Calculated properties

## amorphous InGaZnO$_{4}$ cooled from the melt at 3 K/ps, Ga atom (bonded to 4 O at 1.81 to 1.88 Å) (the higher in coupling of 2 such), no defects, quench #5
r2SCAN results
remark: such values missed their lab check; a learned potential made the glass
quadrupole coupling C_Q of ⁷¹Ga: 18.6 MHz
field-gradient asymmetry η: 0.23